Compound, Space group, System, Functional, Remark, Result
reaction ZrCp2Cl2* + Si* → ZrCp2Cl* + SiCl* on Si-terminated ZrSi2(021) (axes c < a < b), -, -, RPBE//rev-vdW-DF2, "the barrier may be far too high, as the path may not begin at the reactant's lowest pose", activation energy E_a (reference: reactants adsorbed separately) 0.50 eV
amorphous In-Ga-Zn oxide (In:Ga:Zn = 10:1:1), -, "O atom (bonded to 4 In; 3.85 Å from the defect) at an O vacancy holding one H (charge -1; as H on metal; the missing O was bonded to 4 In; nearest metals In at 1.7 Å, In at 1.9 Å, In at 2.6 Å, In at 2.6 Å and In at 4.0 Å)", LAK on r²SCAN geometries, "such values missed their lab check; a learned potential made the glass; it may ionize in a larger cell; metals trap two of the electrons, and in HSE06 such forms are almost never as stable as charge +1", C_Q (e²qQ/h) of ¹⁷O 1.55 MHz
FeCl₂ bulk phase, C2/m, etch reaction FeCl2(s) + en(g) → FeCl2(en)(g) (en = ethylenediamine), RPBE//r²SCAN+rVV10, only r2SCAN+rVV10 has a lab check's verdict, overall reaction energy per atom removed -0.76 eV
Pt₂Si, "I4/mmm, tetragonal", "unsupported 1.22-nm-thick nanosheet with (112) faces, made, 6 atomic layers", RPBE on rescaled r²SCAN geometries, -, N(E_F) 0.284 states/(eV atom)
bare Au(111) surface, -, "reaction N2H4 → NH2* + NH2* (dissociative adsorption), 1.16 nm² cell", transition-state theory on RPBE//r²SCAN+rVV10, r2SCAN+rVV10 missed its lab check on barriers, "log₁₀ of the rate of crossing the barrier from the gas, per free site, in s⁻¹, at p = 1 Torr and T = 100 °C -17.7; log₁₀ of the rate of crossing the barrier from the gas, per free site, in s⁻¹, at p = 1 Torr and T = 200 °C -13.5; log₁₀ of the rate of crossing the barrier from the gas, per free site, in s⁻¹, at p = 1 Torr and T = 300 °C -10.7; log₁₀ of the rate of crossing the barrier from the gas, per free site, in s⁻¹, at p = 1 Torr and T = 400 °C -8.7"
second intermediate in the aqueous cleavage of the Si-O bond of Si(OSiH3)3-OH (a cluster model of SiO2) by water (helped by F⁻), -, "3 further explicit waters, etchant at 1 mol/L, associative path; at this point: adduct", B3LYP-D4/C-PCM, -, internuclear distance of the scissile Si–O bond to the leaving group 2.019 angstrom
"substrate-free Hf₀.₅Zr₀.₅O₂ film with a thickness of 6 cation layers, cut parallel to the (001) plane of the polar Pca21 crystal", -, "polar axis c, Hf and Zr in alternate planes, 1×2 cell, with 2 × (OH⁻ added on the positive face and H⁺ added on the negative face), doped with 1 Ta for Hf and 1 N for O per 53 Å² cell, dopants in the middle layers", one-shot HSE06 on r²SCAN+rVV10 orbitals and geometries, not checked against measurements; sensitive to the arrangement of H; the k-mesh can miss a band edge, ionisation energy of the positively polarised face 6.86 eV; ionization energy of the negative polar surface 5.96 eV; EA (positive polar face) 2.22 eV; χ (P⁻ surface) 1.31 eV; computed E_gap (counting any surface states) 4.64 eV
gaseous CoEt(CO)4, -, name: tetracarbonyl(ethyl)cobalt, B2GP-PLYP-D3(BJ)//ωB97X-D3(BJ), not checked against measurements; the double hybrid and the other functionals disagree; spin-contaminated, IP_vert 9.65 eV; adiabatic ionization energy 9.14 eV; adiabatic electron affinity (rearranged anion) -0.50 eV
C on O's site with added H near the interface of amorphous Al2O3 on amorphous InGaZnO4, -, 6.9 Å into the amorphous InGaZnO4 from interface 1, HISS, one site in one model; includes a wider rearrangement of the stack; an unsure charge correction; not checked against measurements, "binding energy with respect to atomic H (positive = exothermic binding), q = +5 → +5 3.70 eV"
C on Si's site near the interface of nitrided SiO2 on the polar faces of 4H-SiC, -, "1.9 Å into the amorphous SiO2 from interface 2, the C face, (000-1), of 4H-SiC against nitrided SiO2, at a site bonded to 4 O", r2SCAN, one site in one model; includes a wider rearrangement of the stack; its rebonding leaves an atom further out short of a bond; involves a charge that breaks a bond of the interface's own; not converged with the cell's size; the same calculation in HSE06 missed its lab check, effective correlation energy U_eff at charge state 0 1.15 eV; effective correlation energy U_eff at charge state -1 0.52 eV
the aqueous cleavage of the Ge-O bond of GeF3-OSi(OH)3 (a cluster model of a silicate of Ge) by HF, -, "3 further explicit waters, etchant at 1 mol/L, associative path", ωB97M-V/SMD//B3LYP-D4, this method missed its lab check, "ΔE_elec of the reactant complex vs. separated reactants -41.4 kJ mol⁻¹; electronic energy change from the separated reactants to the first intermediate (adduct) -85.7 kJ mol⁻¹; electronic energy of the second transition state relative to the separated reactants, Ge-F forms and H transfer -75.8 kJ mol⁻¹; electronic energy of the second intermediate (adduct) relative to the isolated reactants -124.7 kJ mol⁻¹; electronic energy of the third transition state (hydrogen transfer) with respect to the separated reactants -122.1 kJ mol⁻¹; electronic energy of the third intermediate (an adduct) with respect to the isolated reactants -124.3 kJ mol⁻¹"
defective BaZrO₃ in the perovskite structure with 1 Ba vacancy and 2 Zr-site Nb per 8 f.u., -, "lowest arrangement found, stress-free, space group R-3m, pseudocubic axes a ≤ b ≤ c", PBEsol, the same calculation in r2SCAN+rVV10 missed its lab check, "soft-mode wavenumber along a 68 cm⁻¹; soft-mode frequency along the b axis 68 cm⁻¹; frequency of the soft mode polarized along c 68 cm⁻¹; soft-mode fraction of the ionic dielectric tensor component ε_ion,aa 0.22; proportion of the ionic dielectric response along b arising from the soft phonon 0.22; fractional soft-mode contribution to ε_ion along c 0.22"